{"formula": "NaCeIn2Br6", "sg": "R3, no. 146", "xc": "r2SCAN+U", "n(Ce 5d) per atom summed over filled states": 1.6, "n(Ce 4f) per atom summed over filled states": 1.2, "mean energy of the filled cerium 4f states measured from the valence band edge [eV]": -0.12, "n(In 5s) per atom summed over filled states": 1.9, "mean energy of the filled indium 5s states measured from the valence band edge [eV]": -2.40, "n(In 5p) per atom summed over filled states": 0.7}
{"formula": "K4Pa3NbO12", "sg": "Im-3m, no. 229", "xc": "r2SCAN meta-GGA", "n(K 3p) per atom summed over filled states": 6.0, "mean energy of the filled potassium 3p states measured from the valence band edge [eV]": -11.81, "n(Pa 6d) per atom summed over filled states": 1.6, "mean energy of the filled protactinium 6d states measured from the valence band edge [eV]": -2.94, "n(Pa 5f) per atom summed over filled states": 1.5, "mean energy of the filled protactinium 5f states measured from the valence band edge [eV]": -1.69}
{"formula": "PrPdSb", "sg": "P63/mmc", "xc": "r2SCAN meta-GGA", "n(Sb 5p) per atom summed over filled states": 3.8, "occupied Sb 5p band centre relative to E_F [eV]": -3.23}
{"formula": "K4PbPu3O12", "sg": "R-3, no. 148", "xc": "r2SCAN+U", "n(Pu 6d) per atom summed over filled states": 1.6, "mean energy of the filled plutonium 6d states measured from the valence band edge [eV]": -3.46, "n(Pu 5f) per atom summed over filled states": 4.7, "mean energy of the filled plutonium 5f states measured from the valence band edge [eV]": -1.99, "n(O 2p) per atom summed over filled states": 4.6, "mean energy of the filled oxygen 2p states measured from the valence band edge [eV]": -2.54}
{"formula": "MgP4O6Cl10", "sg": "P-1, no. 2", "xc": "r2SCAN+rVV10", "n(P 3p) per atom summed over filled states": 1.3, "mean energy of the filled phosphorus 3p states measured from the valence band edge [eV]": -5.15, "n(O 2p) per atom summed over filled states": 5.0, "mean energy of the filled oxygen 2p states measured from the valence band edge [eV]": -2.43, "n(Cl 3p) per atom summed over filled states": 5.2, "mean energy of the filled chlorine 3p states measured from the valence band edge [eV]": -2.48}
{"formula": "La2Ir5B4", "sg": "Fmmm", "xc": "r2SCAN meta-GGA", "n(B 2p) per atom summed over filled states": 2.5, "occupied B 2p band centre relative to E_F [eV]": -4.90}
{"formula": "Li2InVF6", "sg": "P1, no. 1", "xc": "r2SCAN+U", "n(F 2p) per atom summed over filled states": 5.7, "mean energy of the filled fluorine 2p states measured from the valence band edge [eV]": -4.82}
{"formula": "BaCo4Ge6", "sg": "I-42m, no. 121", "xc": "r2SCAN meta-GGA", "n(Ba 5p) per atom summed over filled states": 5.9, "occupied Ba 5p band centre relative to E_F [eV]": -12.87, "n(Co 3d) per atom summed over filled states": 8.0, "occupied Co 3d band centre relative to E_F [eV]": -1.95, "n(Ge 4s) per atom summed over filled states": 1.5, "occupied Ge 4s band centre relative to E_F [eV]": -8.79}